First-principles data

PET-OMat-S (machine-learned potential) run on Si1 Y5 in C2/m finished: lowest optical phonon frequency at Γ (imaginary shown as negative) = 39.31 cm^-1
PBEsol run on Mg1 Se4 Sr1 in I222 finished: lowest optical phonon frequency at Γ (imaginary shown as negative) = 59.48 cm^-1, ε∞ (isotropic average) = 8.605, polarization-averaged long-wavelength refractive index = 2.933
PET-OMAD-S (machine-learned potential) run on Na2 Te5 in C2/m (remark: doubtful: it relaxed to a cell whose proportions differ from the given one's by over 8%) finished: lowest optical phonon frequency at Γ (imaginary shown as negative) = 32.25 cm^-1
r2SCAN run on Al2 Pt1 Rh1 in I4/mmm finished: lowest optical phonon frequency at Γ (imaginary shown as negative) = 56.54 cm^-1
PBEsol run on rhombohedral LaCrO3 (remark: not the ground state) finished: lowest optical phonon frequency at Γ (imaginary shown as negative) = 48.44 cm^-1
PBEsol run on C1 N1 Nb1 V1 in P-6m2 finished: lowest optical phonon frequency at Γ (imaginary shown as negative) = 139.9 cm^-1
AM05 run on Al1 Au1 S2 in I4/mcm, on the lattice of InAlS2 finished: lowest optical phonon frequency at Γ (imaginary shown as negative) = -141.5 cm^-1
PBEsol0+SOC run on BaSrS2O8 in R-3, at 15 GPa finished: lowest optical phonon frequency at Γ (imaginary shown as negative) = -68.97 cm^-1
HSE06 run on Nb2 Si1 in I4/mcm finished: lowest optical phonon frequency at Γ (imaginary shown as negative) = 139.2 cm^-1
SevenNet-0+D3(BJ) (machine-learned potential) run on Al2 Se5 in C2/m, -3% uniaxial strain along [010], other dimensions held finished: lowest optical phonon frequency at Γ (imaginary shown as negative) = -102.5 cm^-1
r2SCAN run on Cd2 Nb1 O6 Y1 in R3 finished: lowest optical phonon frequency at Γ (imaginary shown as negative) = 79.94 cm^-1, ε∞ (isotropic average) = 4.753, polarization-averaged long-wavelength refractive index = 2.180, extraordinary minus ordinary refractive index = -0.074
LDA run on L12 Pt3Al, -1.6% biaxial strain in the (110) plane finished: lowest optical phonon frequency at Γ (imaginary shown as negative) = 102.0 cm^-1